crystal  space group  system  theory  result
Tl<sub>2</sub>PbSnICl<sub>5</sub>  Pmmm, orthorhombic  -  PW91  calculated band gap E<sub>g</sub> 1.02 eV
MoReS<sub>4</sub>  -  sheet, biaxial strain ε<sub>∥</sub> = +1.6%  DFT-r2SCAN  lowest zone-center optical phonon frequency (negative if imaginary) 139.0 cm-1